{"compound": "Cu3Zn", "space_group": "I4/mmm", "system": "Ag substituting for Cu (site 2 of 2), 1 in 24", "method": "HSE06", "DOS within ~0.4 eV of E_F [states/eV per atom]": 0.217}
{"compound": "Sr3Ta2TiO9", "space_group": "P-3m1", "system": "neutral strontium-site vacancy (VSr) (site 2 of 2), 30-atom simulation cell", "method": "PBEsol", "DOS within ~0.4 eV of E_F [states/eV per atom]": 0.199}
{"compound": "Ni6InSb", "space_group": "P-6m2", "system": "neutral antimony antisite on the nickel site (SbNi) (site 1 of 2), 24-atom simulation cell", "method": "PBEsol", "DOS within ~0.4 eV of E_F [states/eV per atom]": 0.739}
{"compound": "B2 NiAl", "space_group": "Pm-3m", "method": "r2SCAN+rVV10", "DOS within ~0.4 eV of E_F [states/eV per atom]": 0.418}
{"compound": "NbRu3Ni2Al4", "space_group": "Amm2", "method": "r2SCAN", "DOS within ~0.4 eV of E_F [states/eV per atom]": 0.447}
{"compound": "YRuIrB2", "space_group": "I-4m2", "method": "SG4", "DOS within ~0.4 eV of E_F [states/eV per atom]": 0.315}
{"compound": "HfTaSe2Te2", "space_group": "P2/m", "system": "Bi substituting for Hf, 1 in 4", "method": "r2SCAN", "DOS within ~0.4 eV of E_F [states/eV per atom]": 0.383}
{"compound": "Rh3Mg2In", "space_group": "P4/mmm", "method": "HSE06", "DOS within ~0.4 eV of E_F [states/eV per atom]": 0.308}